Calculated properties

[LDA] tetragonal TaKCsCl₆ (I4̄m2) (remark: doubtful: it includes the strain energy of another functional's geometry): Cs₂TaCl₆–K₂TaCl₆ mixing energy (Fm3̄m endmembers as reference) = 6.095 meV/atom